Computed values

| formula | system | functional | remark | Voronoi spin population of the atom [electrons] |
|---|---|---|---|---|
| m-HfO2 | complex formed by a S-for-O substitution and a La-for-Hf substitution (SO–LaHf), charge 0, spin 1/2, on the O site with 3 Hf at a mean 2.08 Å, about C1 symmetry, nucleus: Hf with 6 O at 2.04 to 2.24 Å and 1 S at 2.45 Å, 2.45 Å from the atom with the most spin | PBEsol on HSE06 geometries | this charge is never the stable one | 0.014 |